r2SCAN meta-GGA gives LaCeVN4 (Cmcm) a plasma frequency of 1.07 eV, a rms Fermi velocity of 2.63 ×10⁵ m/s, a resistivity times mean free path of 139 ×10⁻¹⁶ Ω m², a lowest plasma frequency of 0.78 eV, a highest plasma frequency of 1.25 eV and a resistivity times mean free path along best axis of 121 ×10⁻¹⁶ Ω m².
r2SCAN meta-GGA predicts that TiCoIrZn (F-43m) has a plasma frequency of 2.63 eV, a rms Fermi velocity of 3.64 ×10⁵ m/s and a resistivity times mean free path of 28.1 ×10⁻¹⁶ Ω m².